Formula; Symmetry; System; Functional; Remark; Result; lab value
AcPaO4; C2/c, no. 15; no spin; DFT-r2SCAN; -; "density 9.42 g/cm³; cohesive energy 7.44 eV/atom"; -
Sr4AuN2Cl; P2/m; -; DFT-r2SCAN; -; net moment 0.00 μB per atom; -
RbCu3O4; P4/mmm, no. 123; -; r²SCAN+rVV10; -; "density 4.58 g/cm³; energy above competing phases 56 meV/atom; cohesive energy 4.00 eV/atom"; -
ordered Mg0.5Zn0.5BeSe2; I-42m, no. 121; -; r²SCANh; -; energy of formation -1.03 eV per atom; -
LaGeBi; Cmcm; -; DFT-r2SCAN; -; "density 8.09 g/cm³; energy above competing phases 53 meV/atom; cohesive energy 4.19 eV/atom; states at Fermi level 0.29 per eV per atom"; -
CaAgBi; Pnma; -; r²SCAN+rVV10; -; energy of formation -0.64 eV per atom; -
Cs2YbMgF6; Fm-3m; -; DFT-PBE; -; volume 17.5 Å³ per atom; -
Hf2WO7; C2, no. 5; -; DFT-PBE; -; "density 8.54 g/cm³; energy above competing phases 59 meV/atom; cohesive energy 7.20 eV/atom"; -
Cs2Be2PtSe4; Cmc2_1, no. 36; -; DFT-HSE06; -; calculated least direct gap 2.87 eV; -
KHSO4; P2_1/c, no. 14; -; r²SCAN+rVV10; -; energy of formation -1.70 eV per atom; KHSO4 (mercallite, Pbca): formation enthalpy -277.4 kcal/mol, or -1.718 eV/atom
SrTiF6; Fm-3m, no. 225; -; a learned potential; -; height above the crystal of the lowest other structure that a search finds, as a learned potential alone relaxes both -18 meV per atom; -
ZrMnFe; P-3m1; -; DFT-r2SCAN; the magnetic order is undecided; "largest atomic moment 3.00 μB; magnetisation 0.77 T; size of the spin polarisation at Fermi level 25 %; lead of parallel spins over the best other order -42 meV per magnetic atom"; -
K2MgH4; I4/mmm; -; DFT-HSE06; -; calculated band gap 4.49 eV; -
Hg3Al2Te6; C2, no. 5; -; DFT-HSE06; -; calculated least direct gap 1.29 eV; -
Lu2ScTl3; Cmmm, no. 65; -; DFT-r2SCAN; -; energy of formation -0.33 eV per atom; -
Ag2Ga3Cl13; Cm; -; r²SCAN+rVV10; -; calculated least direct gap 0.56 eV; -